monoclinic PdBi2 by r2SCAN+rVV10 => surface energy γ of the lowest-energy face in its most stable termination 0.49 J m-2, Φ (lowest-energy face, lowest-energy termination) 4.18 eV
YPd2In2 (P21/m) by r²SCAN => theoretical density 8.28 g/cm³, decomposition energy ΔEd (compound minus competing phases) 33 meV atom⁻¹, cohesive energy (E_coh) 4.17 eV/atom, electronic DOS g(EF) 0.36 per eV per atom
Cu2CdSnS4 (I-4) by r2SCAN+rVV10 => magnetization M 0.00 μ_B/atom
Mg2SnSiP4 (I-4) by r²SCAN => theoretical density 2.90 g/cm³, decomposition energy ΔEd (compound minus competing phases) 4 meV atom⁻¹, cohesive energy (E_coh) 3.58 eV/atom